First-principles data

formula; symmetry; method; result
TiPdAu₂; Pmmn; r²SCAN; states at Fermi level with spin-orbit coupling 0.37 per eV per atom
Sr3Pd20Si6; Fm-3m; r²SCAN; "electrons per atom (filled shells, Pd 4d) 9.4; band centre from the Fermi level (filled shells, Pd 4d) -3.08 eV; electrons per atom (filled shells, Si 3p) 2.8; band centre from the Fermi level (filled shells, Si 3p) -4.26 eV"